Mg2PtSi(10-10) (No. 194), thickness t = 3.7 Å by DFT-PBEsol -> surface energy 1.39 J/m²
Os (P63/mmc), (10-10) surface, 14.2 Å film by PET-OMat-S (machine-learned potential) -> surface energy 3.26 J/m²
Sr-122(101) (No. 139), thickness t = 11.3 Å by DFT-PBE (remark: doubtful) -> surface energy 1.23 J/m²
tetrapalladium sulfide(001) (No. 114), thickness t = 11.1 Å by SevenNet-l3i5 (machine-learned potential) -> surface energy 1.04 J/m²
KNaTe(001) (No. 62), thickness t = 4.7 Å by BLYP -> surface energy 0.20 J/m²
O3-NaRhO2 (R-3m), (11-20) surface, 9.4 Å film by DFT-PBE (remark: doubtful: it includes the strain energy of another functional's geometry) -> surface energy 1.71 J/m²
zinc-blende CdTe (F-43m), (110) surface, 9.4 Å film by DFT (LDA) (remark: doubtful: it includes the strain energy of another functional's geometry) -> surface energy 0.33 J/m²
zincblende gallium(III) phosphide(110) (No. 216), thickness t = 11.7 Å by PET-OMat-S+D3(BJ) (machine-learned potential) -> surface energy 1.03 J/m²; vs experiment: surface energy 1.9 J/m² (zinc-blende, (110) face)
TiSiGe(110) (No. 22), thickness t = 6.3 Å by DFT-PBEsol -> surface energy 1.85 J/m²
hafnon (hafnium orthosilicate), (110) surface, thickness t = 7.0 Å by DFT-PBEsol -> surface energy 1.38 J/m²
cesium hexaiodostannate(111) (No. 225), thickness t = 13.3 Å by DFT-PBE (remark: doubtful: it includes the strain energy of another functional's geometry) -> surface energy 0.07 J/m²
NbWMo2 (Cmm2), (010) surface, 4.5 Å film by WC (remark: doubtful: it includes the strain energy of another functional's geometry) -> surface energy 3.06 J/m²